DFT results

formula  space group  functional  volume [Å³/atom]
orthorhombic ordered MgS0.5Se0.25Te0.25  Amm2, no. 38  MS-PBEl  26.7